Relaxed structures from a DFT study of Ir on Al's site in InAl3As4 (P-43m)

They can include metastable forms and reference structures, such as a clean host or a free molecule. Learned potentials proposed many of the starting structures, and made any amorphous part.

A periodic cell (Al17As24In6Ir), relaxed in r2SCAN:
48
Lattice="-5.7807 -5.7807 5.7807 -5.7807 5.7807 5.7807 -5.7807 0 -11.5614" pbc="T T T"
As -7.306 -1.471 -10.023
As -10.065 -1.518 -7.251
As -7.402 1.609 -7.322
In -5.765 0.101 -5.891
Al -8.58 -2.865 -5.803
Al -8.764 2.915 -5.753
In -11.577 -5.68 -5.679
In -11.596 -0.091 -5.694
As -7.206 -1.454 -4.336
As -10.089 1.482 -4.259
As -9.944 -4.176 -4.234
As -13.104 -1.601 -4.14
Ir -11.564 -2.989 -2.895
Al -8.633 -0.01 -2.945
Al -2.891 0.009 -2.889
Al -11.566 2.9 -2.889
Al -14.497 -0.007 -2.837
As -10.025 -1.612 -1.641
As -7.211 -4.279 -1.513
As -4.266 -1.51 -1.511
As -13.041 1.483 -1.518
As -7.295 1.507 -1.529
As -10.037 4.305 -1.54
In -11.526 -0.091 -0.094
Al -8.629 -2.92 -0.037
In -5.804 -0.01 -0.022
Al -8.677 2.9 -0.019
As -10.038 -4.264 1.478
As -13.059 -1.512 1.471
As -7.297 -1.509 1.495
As -10.05 1.463 1.452
As -4.349 1.502 1.519
As -7.296 4.275 1.51
Al -11.523 2.892 2.844
Al -11.554 -2.895 2.87
Al -5.797 -2.891 2.908
Al -14.378 0.014 2.887
Al -8.673 -0.003 2.891
Al -2.963 0.015 2.9
Al -5.825 2.892 2.937
As -7.309 -4.258 4.305
As -10.05 -1.516 4.28
As -7.296 1.464 4.33
As -4.356 4.321 4.334
Al -8.718 -2.914 5.82
In -11.533 -0.012 5.801
Al -8.668 2.901 5.802
As -10.053 1.513 7.312

A periodic cell (Al17As24In6Ir, atomic moments summing to 1.3 μB), relaxed in r2SCAN:
48
Lattice="-5.7807 -5.7807 5.7807 -5.7807 5.7807 5.7807 -5.7807 0 -11.5614" pbc="T T T"
As -7.28 -1.474 -10.043
As -10.023 -1.484 -7.298
As -7.306 1.609 -7.271
In -11.565 -5.729 -5.76
Al -8.618 -2.875 -5.827
In -11.572 -0.057 -5.767
In -5.777 0.051 -5.808
Al -8.726 2.906 -5.733
As -10.042 -4.172 -4.288
As -7.257 -1.496 -4.302
As -10.086 1.467 -4.259
Ir -11.564 -2.892 -2.889
Al -14.446 -0.046 -2.876
Al -8.681 -0.046 -2.904
Al -2.892 -0.011 -2.89
Al -11.564 2.891 -2.891
Al -5.815 2.889 -2.899
As -7.258 -4.266 -1.485
As -10.041 -1.609 -1.494
As -4.269 -1.515 -1.499
As -13.042 1.47 -1.521
As -7.316 1.487 -1.516
As -10.063 4.304 -1.52
In -11.55 -0.054 -0.018
In -5.796 -0.01 -0.012
Al -8.684 2.898 -0.018
Al -8.631 -2.915 0.051
As -10.059 -4.274 1.524
As -13.101 -1.48 1.515
As -7.269 -1.501 1.53
As -10.055 1.49 1.483
As -4.307 1.515 1.486
As -7.292 4.268 1.499
Al -5.753 -2.89 2.897
Al -8.674 0.004 2.892
Al -14.457 0.059 2.904
Al -2.887 0.058 2.876
Al -11.548 2.888 2.879
Al -5.799 2.886 2.904
As -10.077 -1.507 4.25
As -7.287 -4.273 4.258
As -7.291 1.489 4.302
As -4.306 4.281 4.301
Al -8.712 -2.915 5.732
In -11.546 -0.01 5.789
Al -8.662 2.897 5.801
As -7.304 -1.607 7.278
As -10.032 1.486 7.298

A periodic cell (Al17As24In6Ir, charge +2), relaxed in r2SCAN:
48
Lattice="-5.7807 -5.7807 5.7807 -5.7807 5.7807 5.7807 -5.7807 0 -11.5614" pbc="T T T"
As -7.272 1.568 -7.318
Al -8.668 -2.811 -5.791
In -11.547 0.018 -5.784
In -5.727 0.017 -5.778
Al -8.696 2.965 -5.749
As -7.28 -1.473 -4.284
As -10.07 1.523 -4.282
As -10.1 -4.208 -4.211
As -13.044 -1.543 -4.207
Ir -11.575 -2.877 -2.875
Al -8.656 0.042 -2.944
Al -2.9 -0.003 -2.882
Al -11.573 2.911 -2.882
Al -5.792 2.896 -2.86
Al -14.482 0.04 -2.817
As -10.095 -1.548 -1.553
As -7.259 -4.264 -1.491
As -15.862 -1.475 -1.476
As -4.277 -1.507 -1.503
As -13.078 1.532 -1.476
As -7.309 1.502 -1.496
As -10.057 4.272 -1.498
Al -8.65 -2.94 0.027
In -11.596 0.019 0.015
In -5.796 -0.015 -0.014
In -0.07 0.019 0.013
Al -8.669 2.892 0.016
As -10.067 -4.256 1.529
As -13.074 -1.476 1.528
As -7.303 -1.499 1.499
As -1.524 -1.503 1.517
As -10.047 1.491 1.502
As -4.321 1.516 1.512
As -7.298 4.279 1.521
Al -2.919 0.01 2.838
Al -5.787 -2.888 2.878
Al -8.679 -0.012 2.899
Al -11.552 2.896 2.879
Al -5.811 2.897 2.921
Al -14.442 0.01 2.966
As -7.296 -4.257 4.271
As -10.052 -1.502 4.297
As -4.289 -1.479 4.272
As -7.313 1.491 4.298
Al -8.706 -2.94 5.776
In -11.56 -0.016 5.806
Al -8.689 2.889 5.786
As -10.052 1.5 7.295

A periodic cell (Al17As24In6Ir, charge +4), relaxed in r2SCAN:
48
Lattice="-5.7807 -5.7807 5.7807 -5.7807 5.7807 5.7807 -5.7807 0 -11.5614" pbc="T T T"
As -7.273 1.612 -7.355
Al -8.67 -2.798 -5.815
In -11.527 0.025 -5.776
In -5.696 -0.022 -5.73
Al -8.692 2.975 -5.729
As -7.289 -1.475 -4.272
As -10.064 1.533 -4.28
As -13.067 4.264 -4.263
As -10.092 -4.156 -4.174
As -13.059 -1.537 -4.196
Ir -11.576 -2.865 -2.878
Al -8.653 0.049 -2.938
Al -2.886 0 -2.882
Al -11.571 2.894 -2.879
Al -14.496 0.049 -2.824
Al -5.8 2.899 -2.846
As -10.091 -1.536 -1.56
As -7.292 -4.243 -1.505
As -4.243 -1.509 -1.502
As -13.088 1.538 -1.479
As -7.298 1.501 -1.487
As -10.071 4.26 -1.496
Al -8.654 -2.919 0.024
In -11.622 0.022 0.01
In -5.789 -0.021 -0.02
In -0.091 -0.027 -0.033
Al -8.678 2.882 0.007
As -10.07 -4.229 1.532
As -13.072 -1.469 1.541
As -7.292 -1.496 1.489
As -10.028 1.476 1.507
As -4.277 1.529 1.531
As -7.316 4.274 1.512
Al -2.907 -0.028 2.831
Al -5.779 -2.873 2.862
Al -8.686 -0.061 2.903
Al -11.536 2.881 2.885
Al -5.835 2.873 2.911
Al -14.449 -0.023 2.979
As -7.284 -4.223 4.267
As -10.067 -1.511 4.306
As -4.294 -1.468 4.264
As -7.346 1.476 4.292
Al -8.704 -2.922 5.775
In -11.568 -0.015 5.8
Al -8.68 2.879 5.805
As -10.066 1.5 7.289
As -10.076 -1.486 10.069

A periodic cell (Al17As24In6Ir, charge +4, atomic moments summing to 1.2 μB), relaxed in r2SCAN:
48
Lattice="-5.7807 -5.7807 5.7807 -5.7807 5.7807 5.7807 -5.7807 0 -11.5614" pbc="T T T"
As -7.25 1.582 -7.344
Al -8.646 -2.815 -5.823
In -11.517 0.015 -5.811
In -5.699 -0.015 -5.772
Al -8.701 2.96 -5.746
As -7.278 -1.495 -4.28
As -10.055 1.506 -4.281
As -13.065 4.259 -4.274
As -10.102 -4.193 -4.193
As -13.045 -1.553 -4.192
Ir -11.566 -2.874 -2.885
Al -8.64 0.031 -2.947
Al -2.884 -0.023 -2.889
Al -11.562 2.892 -2.892
Al -5.793 2.88 -2.86
Al -14.494 0.029 -2.826
As -10.088 -1.543 -1.574
As -7.264 -4.256 -1.513
As -4.255 -1.511 -1.504
As -13.08 1.517 -1.497
As -7.304 1.495 -1.497
As -10.053 4.251 -1.501
Al -8.649 -2.938 0.013
In -11.608 0.015 0.022
In -5.777 -0.021 -0.021
In -0.08 -0.012 -0.024
Al -8.664 2.872 0.013
As -10.054 -4.253 1.531
As -13.075 -1.486 1.532
As -7.297 -1.507 1.484
As -10.029 1.473 1.498
As -4.291 1.522 1.519
As -7.297 4.272 1.504
Al -2.906 -0.026 2.817
Al -5.778 -2.896 2.852
Al -8.676 -0.042 2.886
Al -11.521 2.882 2.878
Al -5.82 2.879 2.905
Al -14.431 -0.022 2.975
As -4.28 -1.49 4.25
As -7.284 -4.249 4.252
As -10.05 -1.512 4.286
As -7.322 1.468 4.281
As -4.294 4.284 4.289
Al -8.697 -2.942 5.748
In -11.559 -0.03 5.785
Al -8.675 2.874 5.772
As -10.043 1.497 7.277

A periodic cell (Al17As24In6Ir, charge -2), relaxed in r2SCAN:
48
Lattice="-5.7807 -5.7807 5.7807 -5.7807 5.7807 5.7807 -5.7807 0 -11.5614" pbc="T T T"
As -7.267 -1.429 -10.027
Al -8.64 0.131 -8.637
As -9.978 -1.472 -7.289
As -7.319 1.708 -7.258
Al -8.59 -2.928 -5.833
In -5.858 0.111 -5.818
In -11.504 -5.67 -5.729
Al -8.769 2.853 -5.711
As -10.039 -4.075 -4.284
As -7.262 -1.501 -4.291
As -10.121 1.424 -4.22
Al -5.784 -2.878 -2.881
Ir -11.571 -2.849 -2.883
Al -14.418 -0.112 -2.912
Al -2.901 0 -2.88
Al -11.572 2.886 -2.881
Al -5.861 2.911 -2.918
Al -8.727 -0.113 -2.849
As -7.274 -4.242 -1.453
As -4.278 -1.5 -1.475
As -13.021 1.426 -1.542
As -7.345 1.497 -1.516
As -10.093 4.35 -1.515
As -10.021 -1.685 -1.445
In -11.528 -0.12 -0.031
In -5.814 0.02 0.004
Al -8.717 2.926 -0.025
Al -8.625 -2.875 0.114
As -10.079 -4.274 1.544
As -13.16 -1.466 1.52
As -10.081 1.512 1.486
As -4.305 1.54 1.478
As -7.303 4.282 1.495
As -7.242 -1.475 1.588
Al -5.724 -2.871 2.935
Al -14.498 0.13 2.878
Al -8.68 0.051 2.902
Al -5.801 2.901 2.904
As -10.119 -1.48 4.213
As -7.286 -4.273 4.258
As -7.28 1.51 4.32
As -4.318 4.276 4.311
Al -8.735 -2.874 5.69
In -5.824 -0.128 5.826
In -11.543 0.019 5.796
Al -8.644 2.927 5.827
As -7.339 -1.68 7.246
As -10.017 1.498 7.316

A periodic cell (Al17As24In6Ir, charge -2, atomic moments summing to 1.3 μB), relaxed in r2SCAN with forces of up to 0.12 eV/Å left:
48
Lattice="-5.7807 -5.7807 5.7807 -5.7807 5.7807 5.7807 -5.7807 0 -11.5614" pbc="T T T"
As -7.292 -1.477 -10.037
Al -8.699 0.009 -8.618
As -10.069 -1.523 -7.251
As -7.355 1.552 -7.293
Al -8.627 -2.919 -5.781
In -5.828 0.048 -5.844
Al -8.716 2.859 -5.779
In -11.515 -5.734 -5.723
In -11.613 -0.065 -5.713
As -9.981 -4.236 -4.27
As -7.264 -1.491 -4.282
As -10.081 1.483 -4.256
As -13.057 -1.575 -4.189
Ir -11.563 -3.011 -2.901
Al -5.783 -2.885 -2.899
Al -8.682 -0.024 -2.87
Al -2.892 0.018 -2.888
Al -11.565 2.881 -2.891
As -10.071 -1.585 -1.595
As -7.272 -4.277 -1.505
As -4.278 -1.496 -1.503
As -13.045 1.483 -1.523
As -7.284 1.527 -1.517
As -10.052 4.3 -1.524
In -11.507 -0.066 -0.074
Al -8.682 -2.858 -0.034
In -5.798 0.013 0.001
Al -8.683 2.912 -0.012
As -10.049 -4.279 1.478
As -13.054 -1.522 1.467
As -7.294 -1.496 1.516
As -10.066 1.51 1.489
As -4.294 1.504 1.51
As -7.286 4.289 1.504
Al -14.423 0.005 2.841
Al -11.552 -2.885 2.86
Al -5.798 -2.882 2.921
Al -8.674 0.031 2.892
Al -5.787 2.895 2.901
As -7.297 -4.277 4.307
As -10.052 -1.503 4.265
As -7.281 1.51 4.295
As -4.3 4.285 4.28
Al -8.665 -2.857 5.82
In -11.545 0.012 5.777
Al -8.663 2.912 5.797
As -10.065 1.529 7.3
Al -8.666 -0.02 8.652

A periodic cell (Al17As24In6Ir, charge -4), relaxed in r2SCAN:
48
Lattice="-5.7807 -5.7807 5.7807 -5.7807 5.7807 5.7807 -5.7807 0 -11.5614" pbc="T T T"
As -7.279 -1.466 -10.04
Al -8.663 0.016 -8.576
As -7.265 1.564 -7.336
As -10.069 -1.529 -7.236
In -5.917 0.019 -5.798
Al -8.662 2.807 -5.816
Al -8.696 -2.972 -5.732
As -10.082 1.487 -4.26
As -10.081 -4.232 -4.22
As -13.034 -1.587 -4.207
As -7.336 -1.529 -4.218
Ir -11.562 -2.922 -2.891
Al -5.827 -2.876 -2.852
Al -2.905 0.03 -2.88
Al -11.569 2.867 -2.881
Al -8.737 -0.021 -2.806
As -10.101 -1.587 -1.555
As -7.326 -4.268 -1.483
As -4.303 -1.471 -1.485
As -13.055 1.486 -1.504
As -7.288 1.559 -1.494
As -10.083 4.312 -1.498
Al -8.722 -2.818 0.002
In -11.489 -0.05 -0.047
In -17.234 0.015 0.03
In -5.806 0.046 0.03
Al -8.701 2.939 0.005
As -10.08 -4.288 1.495
As -13.069 -1.527 1.469
As -4.255 1.512 1.506
As -10.089 1.566 1.535
As -7.284 4.311 1.508
As -7.297 -1.466 1.559
Al -14.477 0.01 2.819
Al -11.564 -2.86 2.86
Al -5.8 -2.862 2.943
Al -8.679 0.086 2.906
Al -5.758 2.905 2.874
As -10.066 -1.469 4.248
As -7.287 -4.29 4.305
As -7.272 1.57 4.275
Al -8.638 -2.818 5.8
In -5.864 -0.054 5.845
In -11.561 0.044 5.772
Al -8.664 2.942 5.801
As -10.077 1.557 7.296
Al -8.623 -0.02 8.605
As -10.027 -1.53 10.017

A periodic cell (Al17As24In6Ir, charge -3, atomic moments summing to 0.6 μB), relaxed in r2SCAN:
48
Lattice="-5.7807 -5.7807 5.7807 -5.7807 5.7807 5.7807 -5.7807 0 -11.5614" pbc="T T T"
As -7.27 -1.45 -10.038
Al -8.656 0.065 -8.613
As -10.021 -1.51 -7.266
As -7.296 1.608 -7.293
Al -8.639 -2.962 -5.789
In -5.878 0.056 -5.806
Al -8.712 2.818 -5.766
In -11.476 -5.726 -5.749
As -10.052 -4.175 -4.261
As -13.069 -1.62 -4.264
As -7.295 -1.523 -4.263
As -10.1 1.452 -4.242
Ir -11.567 -2.908 -2.891
Al -5.804 -2.882 -2.871
Al -2.9 0.015 -2.882
Al -11.567 2.875 -2.887
Al -8.722 -0.069 -2.834
As -7.299 -4.259 -1.47
As -10.063 -1.625 -1.51
As -4.287 -1.489 -1.486
As -13.031 1.453 -1.531
As -7.312 1.525 -1.505
As -10.083 4.328 -1.512
Al -8.673 -2.837 0.047
In -11.506 -0.086 -0.039
In -5.806 0.028 0.014
Al -8.705 2.932 -0.013
As -10.071 -4.281 1.512
As -13.109 -1.507 1.49
As -10.08 1.538 1.506
As -4.276 1.525 1.485
As -7.291 4.294 1.501
As -7.266 -1.474 1.57
Al -14.477 0.063 2.842
Al -11.598 -2.872 2.857
Al -5.761 -2.872 2.936
Al -8.678 0.063 2.9
Al -5.776 2.899 2.886
As -10.092 -1.479 4.228
As -7.287 -4.281 4.282
As -7.277 1.539 4.292
As -4.277 4.255 4.272
Al -8.681 -2.837 5.748
In -5.839 -0.089 5.824
In -11.551 0.027 5.78
Al -8.652 2.933 5.811
As -10.047 1.524 7.3
Al -8.632 -0.067 8.624

A periodic cell (Al17As24In6Ir, charge -1, atomic moments summing to 0.7 μB), relaxed in r2SCAN:
48
Lattice="-5.7807 -5.7807 5.7807 -5.7807 5.7807 5.7807 -5.7807 0 -11.5614" pbc="T T T"
As -7.295 -1.434 -10.015
Al -8.704 0.083 -8.634
As -10.039 -1.485 -7.27
As -7.4 1.658 -7.233
Al -8.571 -2.878 -5.845
In -5.809 0.112 -5.843
In -11.551 -5.672 -5.708
In -11.612 -0.093 -5.712
Al -8.786 2.905 -5.696
As -9.959 -4.13 -4.313
As -7.24 -1.472 -4.312
As -13.075 -1.645 -4.209
As -10.117 1.46 -4.226
Ir -11.57 -3.029 -2.886
Al -5.765 -2.874 -2.907
Al -14.449 -0.063 -2.871
Al -8.695 -0.065 -2.889
Al -2.901 0.015 -2.879
Al -11.571 2.908 -2.882
Al -5.814 2.899 -2.904
As -10.068 -1.65 -1.551
As -7.248 -4.251 -1.484
As -4.274 -1.497 -1.487
As -13.023 1.463 -1.538
As -7.329 1.502 -1.521
As -10.064 4.344 -1.528
In -11.522 -0.088 -0.056
Al -8.645 -2.88 0.022
In -5.812 0.015 -0.004
Al -8.7 2.922 -0.021
As -10.056 -4.257 1.511
As -13.097 -1.479 1.506
As -7.278 -1.488 1.536
As -10.064 1.498 1.476
As -4.332 1.531 1.507
As -7.306 4.288 1.508
Al -5.772 -2.878 2.923
Al -8.681 0.026 2.903
Al -14.435 0.082 2.874
Al -5.819 2.904 2.928
As -7.307 -4.255 4.291
As -10.085 -1.494 4.264
As -7.299 1.497 4.33
As -4.341 4.303 4.33
Al -8.716 -2.878 5.782
In -11.545 0.014 5.803
Al -8.664 2.922 5.826
As -10.036 1.505 7.326

A periodic cell (Al17As24In6Ir, charge -1, atomic moments summing to 1.9 μB), relaxed in r2SCAN:
48
Lattice="-5.7807 -5.7807 5.7807 -5.7807 5.7807 5.7807 -5.7807 0 -11.5614" pbc="T T T"
Al -8.672 -0.001 -8.654
As -10.063 -1.512 -7.275
As -7.285 1.515 -7.3
Al -8.677 -2.907 -5.77
In -5.807 0.003 -5.798
Al -8.668 2.872 -5.79
As -10.062 -4.264 -4.258
As -13.061 -1.524 -4.255
As -7.292 -1.505 -4.269
As -10.065 1.501 -4.276
Ir -11.564 -2.899 -2.888
Al -5.793 -2.891 -2.888
Al -8.683 0 -2.882
Al -2.891 0.006 -2.889
Al -11.565 2.884 -2.89
As -7.286 -4.282 -1.497
As -10.061 -1.526 -1.525
As -4.281 -1.503 -1.506
As -13.064 1.501 -1.503
As -7.284 1.515 -1.505
As -10.058 4.278 -1.507
Al -8.68 -2.88 -0.005
In -17.315 0.004 0.013
In -11.541 -0.018 -0.022
In -5.789 0.001 0.001
Al -8.675 2.898 -0.001
As -10.059 -4.283 1.497
As -13.063 -1.507 1.493
As -7.29 -1.502 1.514
As -1.506 -1.499 1.506
As -10.063 1.513 1.506
As -4.277 1.5 1.5
As -7.283 4.28 1.505
Al -11.56 -2.888 2.877
Al -5.787 -2.889 2.903
Al -14.454 0 2.875
Al -8.673 0.014 2.89
Al -5.774 2.89 2.889
As -7.287 -4.282 4.286
As -10.053 -1.506 4.265
As -7.284 1.514 4.276
As -4.271 4.271 4.268
Al -8.663 -2.88 5.788
In -11.553 -0.001 5.777
In -5.802 -0.019 5.797
Al -8.67 2.898 5.784
As -10.062 1.514 7.286
Al -8.663 -0.002 8.662

A periodic cell (Al17As24In6Ir, charge +1, atomic moments summing to 0.7 μB), relaxed in r2SCAN:
48
Lattice="-5.7807 -5.7807 5.7807 -5.7807 5.7807 5.7807 -5.7807 0 -11.5614" pbc="T T T"
As -7.303 -1.493 -10.037
As -10.065 -1.504 -7.273
As -7.335 1.58 -7.328
Al -8.622 -2.846 -5.8
In -5.739 0.054 -5.844
Al -8.724 2.933 -5.758
In -11.603 -5.725 -5.724
In -11.57 -0.046 -5.741
As -7.237 -1.469 -4.319
As -10.076 1.497 -4.278
As -10.015 -4.2 -4.224
As -13.091 -1.571 -4.185
Al -8.635 0.014 -2.953
Ir -11.566 -2.917 -2.889
Al -2.891 -0.004 -2.89
Al -11.565 2.9 -2.891
Al -5.776 2.884 -2.894
Al -14.492 0.015 -2.828
As -10.037 -1.577 -1.594
As -7.227 -4.279 -1.509
As -4.267 -1.515 -1.512
As -13.054 1.501 -1.501
As -7.295 1.5 -1.519
As -10.041 4.284 -1.526
Al -8.627 -2.937 -0.008
In -11.555 -0.044 -0.046
In -5.796 -0.019 -0.024
Al -8.668 2.89 -0.009
As -10.045 -4.266 1.496
As -13.061 -1.501 1.493
As -7.293 -1.509 1.495
As -10.043 1.47 1.469
As -4.335 1.502 1.512
As -7.294 4.27 1.51
Al -5.79 -2.895 2.892
Al -14.402 0.005 2.919
Al -8.673 -0.015 2.89
Al -2.94 0.005 2.864
Al -11.531 2.888 2.854
Al -5.816 2.889 2.926
As -7.301 -4.264 4.286
As -10.05 -1.515 4.282
As -7.302 1.47 4.312
As -4.328 4.308 4.318
Al -8.717 -2.935 5.792
In -11.542 -0.02 5.8
Al -8.676 2.889 5.792
As -10.052 1.502 7.301

A periodic cell (Al17As24In6Ir, charge +3, atomic moments summing to 0.6 μB), relaxed in r2SCAN:
48
Lattice="-5.7807 -5.7807 5.7807 -5.7807 5.7807 5.7807 -5.7807 0 -11.5614" pbc="T T T"
As -7.293 -1.514 -10.047
As -7.27 1.583 -7.339
Al -8.663 -2.812 -5.81
In -11.534 0.016 -5.785
In -5.707 -0.006 -5.761
Al -8.69 2.967 -5.741
As -7.283 -1.479 -4.285
As -10.063 1.522 -4.286
As -10.094 -4.185 -4.196
As -13.053 -1.547 -4.204
Ir -11.575 -2.875 -2.878
Al -8.648 0.043 -2.946
Al -2.892 -0.008 -2.885
Al -11.566 2.901 -2.885
Al -5.791 2.892 -2.857
Al -14.488 0.041 -2.821
As -10.086 -1.549 -1.564
As -7.27 -4.26 -1.503
As -4.26 -1.513 -1.507
As -13.076 1.529 -1.485
As -7.3 1.499 -1.494
As -10.058 4.264 -1.502
Al -8.645 -2.936 0.022
In -11.604 0.016 0.009
In -5.79 -0.023 -0.021
In -0.077 -0.007 -0.012
Al -8.67 2.883 0.008
As -10.063 -4.248 1.525
As -13.066 -1.479 1.53
As -7.294 -1.501 1.491
As -10.034 1.479 1.5
As -4.299 1.518 1.518
As -7.304 4.272 1.514
Al -2.913 -0.014 2.83
Al -5.781 -2.886 2.866
Al -8.68 -0.041 2.897
Al -11.542 2.885 2.876
Al -5.821 2.881 2.914
Al -14.439 -0.011 2.965
As -7.288 -4.245 4.266
As -10.058 -1.509 4.297
As -4.289 -1.481 4.266
As -7.328 1.479 4.293
As -4.295 4.294 4.294
Al -8.707 -2.937 5.769
In -11.561 -0.02 5.802
Al -8.684 2.881 5.792
As -10.056 1.495 7.289

A periodic cell (Al35As48In12Ir), relaxed in r2SCAN:
96
Lattice="5.7807 11.5614 5.7807 5.7807 5.7807 -11.5614 -5.7807 11.5614 -5.7807" pbc="T T T"
As 1.511 18.948 -15.675
Al 2.894 11.567 -14.443
Al -0.001 14.481 -14.443
Al 2.925 17.353 -14.403
As 4.28 24.639 -13.059
As 4.288 13.049 -13.039
As 1.505 15.857 -13.05
In -0.022 11.593 -11.569
Al 2.889 14.46 -11.557
In -0.021 17.439 -11.632
In 5.799 5.886 -11.471
In 5.755 11.509 -11.494
Al 2.98 20.21 -11.524
As 4.133 9.987 -10.053
As 1.475 13.099 -10.054
As 4.297 15.833 -10.064
As -1.508 15.89 -10.094
As 1.519 18.854 -10.068
As 7.3 13.035 -10.037
As 4.304 21.641 -10.037
As 7.295 24.653 -10.034
Ir 5.764 8.829 -8.715
Al -2.907 11.577 -8.656
Al 2.823 11.567 -8.676
Al 5.787 14.433 -8.674
Al -0.026 14.496 -8.678
Al 2.89 17.33 -8.691
Al 5.779 20.237 -8.674
Al 2.886 23.128 -8.676
Al 8.687 17.336 -8.648
As 4.307 7.405 -7.428
As 7.383 9.924 -7.306
As 1.454 10.073 -7.29
As 4.272 13.039 -7.311
As -1.533 13.097 -7.273
As 1.514 15.838 -7.29
As 7.279 15.832 -7.286
As 4.25 18.861 -7.308
As 10.048 18.867 -7.264
As 1.493 21.631 -7.294
As 7.245 21.646 -7.309
As 4.253 24.659 -7.298
In 5.817 11.494 -5.869
Al 2.877 2.915 -5.784
Al -2.895 8.694 -5.763
Al 2.887 8.706 -5.827
In -0.021 11.587 -5.769
Al 2.898 14.43 -5.795
Al 8.673 14.459 -5.779
In 5.742 17.336 -5.81
In 0.034 17.375 -5.787
Al 8.572 20.224 -5.819
Al 2.882 20.252 -5.787
Al -2.885 14.489 -5.732
As 1.524 7.287 -4.302
As -1.498 10.063 -4.257
As 4.291 10.059 -4.312
As 7.279 13.042 -4.313
As 1.523 13.061 -4.272
As 4.262 15.83 -4.288
As -1.447 15.852 -4.275
As 10.057 15.858 -4.283
As 1.518 18.877 -4.255
As 7.227 18.851 -4.294
As 4.255 21.647 -4.281
Al -0.003 2.9 -2.868
Al 2.886 5.784 -2.888
Al 0.019 8.659 -2.886
Al 5.788 8.676 -2.913
Al 2.91 11.544 -2.902
Al 5.784 14.446 -2.918
Al 0.038 14.455 -2.879
Al -2.846 17.312 -2.883
Al 2.891 17.34 -2.888
Al 8.655 17.375 -2.936
Al 5.743 20.243 -2.899
Al 0.008 20.26 -2.863
As 1.501 4.286 -1.48
As 4.285 7.291 -1.518
As 1.537 10.034 -1.502
As -1.443 13.061 -1.485
As 4.275 13.076 -1.519
As 1.518 15.85 -1.485
As 7.284 15.858 -1.528
As 4.252 18.864 -1.502
As 1.488 21.671 -1.453
Al 2.905 8.647 0.014
In 0.056 11.548 0.016
In 5.777 11.577 0.001
Al 2.905 14.456 0.01
In 0.016 17.368 0.015
In 5.771 17.351 -0.01
As 4.282 10.059 1.512
As 1.533 13.073 1.528
As 7.28 13.088 1.512
As 4.283 15.848 1.513

A periodic cell (Al35As48In12Ir, charge +2), relaxed in r2SCAN with forces of up to 0.11 eV/Å left:
96
Lattice="5.7807 11.5614 5.7807 5.7807 5.7807 -11.5614 -5.7807 11.5614 -5.7807" pbc="T T T"
As 1.467 18.903 -15.791
Al 2.897 17.331 -14.398
As 4.271 13.053 -13.057
As 1.498 15.824 -13.054
As 4.254 24.608 -13.069
In -0.008 11.566 -11.557
Al 2.897 14.448 -11.544
In 0.033 17.342 -11.543
Al 2.902 20.189 -11.547
As 7.288 13.086 -10.051
As -1.514 15.841 -10.065
As 4.281 15.843 -10.058
As 4.274 21.619 -10.068
As 4.349 9.99 -9.984
As 1.522 13.045 -10.044
As 1.504 18.851 -10.04
As 7.291 24.623 -10.039
Ir 5.781 8.642 -8.659
Al 0.007 14.46 -8.661
Al 5.784 14.469 -8.668
Al 2.899 17.335 -8.664
Al 0.003 20.234 -8.655
Al 5.785 20.228 -8.666
Al 2.89 23.102 -8.668
Al 8.674 23.104 -8.665
Al 5.781 26.001 -8.668
Al 2.887 11.568 -8.606
As 4.303 7.333 -7.326
As 7.226 10.001 -7.345
As 1.486 10.061 -7.279
As -1.524 13.07 -7.282
As 4.276 13.089 -7.285
As 1.507 15.84 -7.28
As 7.286 15.845 -7.28
As 4.26 18.865 -7.291
As 1.5 21.616 -7.277
As 7.295 21.622 -7.259
As 4.269 24.627 -7.296
Al -2.9 8.669 -5.766
Al 2.875 8.729 -5.762
In -0.003 11.591 -5.767
In 5.74 11.582 -5.772
Al 8.664 14.444 -5.792
Al -2.877 14.513 -5.797
Al 2.889 14.467 -5.767
In 11.518 17.344 -5.794
In 0.014 17.368 -5.784
In 5.765 17.352 -5.797
Al 2.886 20.239 -5.77
Al 8.662 20.181 -5.782
As 1.505 7.291 -4.292
As -1.513 10.075 -4.282
As 4.286 10.057 -4.265
As 1.521 13.071 -4.271
As 7.3 13.05 -4.282
As -1.485 15.835 -4.278
As 4.283 15.848 -4.275
As 10.062 15.826 -4.281
As 1.512 18.855 -4.257
As 7.273 18.853 -4.265
As 4.271 21.627 -4.27
Al 2.896 5.799 -2.898
Al 0.004 8.687 -2.883
Al 2.897 11.57 -2.881
Al 0.018 14.452 -2.887
Al 5.784 14.453 -2.903
Al 2.889 17.337 -2.882
Al 8.657 17.325 -2.939
Al -0.014 20.23 -2.89
Al 5.761 20.237 -2.886
Al 2.878 23.122 -2.891
As 1.5 4.286 -1.516
As 4.268 7.292 -1.506
As 1.508 10.066 -1.504
As -1.498 13.074 -1.51
As 4.282 13.08 -1.508
As 1.509 15.835 -1.502
As 7.292 15.849 -1.504
As 4.258 18.863 -1.506
As 1.498 21.623 -1.486
In 0.047 5.805 -0.007
Al 2.897 8.684 -0.005
In 0.012 11.568 0.012
In 5.78 11.569 0.001
Al 8.671 14.446 -0.009
Al 2.896 14.454 0
In 0.006 17.343 -0.001
In 5.766 17.352 -0.011
As 4.275 10.06 1.506
As 1.515 13.076 1.511
As 7.29 13.075 1.508
As 4.282 15.839 1.502
Al 2.898 5.784 2.833
Al 2.884 11.554 2.885
Al 5.784 14.456 2.877
As 4.274 13.077 4.259
